Simulation summary

* Ag2BaSe4Si [I-42m, #121]: r2SCAN, of the electrons alone, at long wavelengths birefringence 0.242, refractive index 2.577